{"compound": "BiPO₅", "space_group": "Cc, #9", "method": "PBE+D3(BJ)", "calculated minimum direct band gap [eV]": 2.172}